First-principles data

the reaction CH3CH(CH3)OH* → CH3CH(CH2)OH* + H* on Ru(0001) precovered with 1.9 chd per nm², 1.59 nm² cell, chd: 1,3-cyclohexadiene by rev-vdW-DF2 (remark: this method missed its lab check on clean surfaces' barriers; any barrier to entering the layer is left out) -> E_TS relative to the gas-phase reactant 0.01 eV
monoclinic HfO2 (space group P21/c), C on O's site next to In on Hf's site, charge 0, spin 1/2, on the O site with 3 Hf at a mean 2.08 Å, about C1 symmetry, nucleus: O with 1 C at 1.45 Å and 2 Hf at 2.13 to 2.15 Å, 1.45 Å from the atom with the most spin by DD-PBE0 on HSE06 geometries -> ¹⁷O isotropic hyperfine coupling constant -7.04 MHz, ¹⁷O anisotropic hfi parameter (A∥ − a)/2 -11.8 MHz, ¹⁷O NQCC -8.07 MHz, integrated spin magnetization in the atom's Voronoi volume 0.069 electrons
vacant O site near the interface of the Hf0.5Zr0.5O2/SiO2 stack on the (001) face of Si, 2.7 Å into the amorphous SiO2 from interface 2, the first interface of SiO2 with Hf0.5Zr0.5O2, at a site bonded to 2 Si by HSE06 (remark: one site in one model; not converged with the cell's size; this method missed its lab check; includes rebonding) -> total mass-weighted displacement, +2/0 14.9 amu^½ Å
adsorbate-free Mo(110), band of the antisymmetric stretch of H bonded to Mo and Si (mixed with the symmetric stretch of H bonded to Mo and Si; 2 modes per cell) at the reacting site before the step Cl* + SiH3* → SiH3Cl (earlier: SiH3Cl dissociates at its bond to Cl), in-plane cell area of 1.1 nm² by r2SCAN+rVV10 (remark: such values missed their lab check in r2SCAN+rVV10) -> intensity-weighted average harmonic wavenumber 1054 cm^-1, harmonic band position after H → D exchange 756 cm^-1